## Co6MnAs4 (P-6m2)
r2SCAN results
field gradient Vzz (Mn): -1.27 ×10²¹ V/m²
field gradient's asymmetry (Mn): 0.00
quadrupole coupling size (Mn): 10.2 MHz
highest NQR line (Mn): 3.05 MHz

## Zn2AuNi6 (C2/m)
r2SCAN results
formation energy: -0.06 eV/atom

## Y3Rh4Zn4 (Immm)
r2SCAN results
mean Bader charge (Y): 1.72 e
mean Bader charge (Rh): -1.30 e
mean Bader charge (Zn): 0.01 e

## Nb2HgO6 (C2/m)
r2SCAN results
hole mass (at 4° from [101]): 0.67 m_e
hole mass (at 19° from [10−1]): 0.94 m_e
hole mass (along b): 3.0 m_e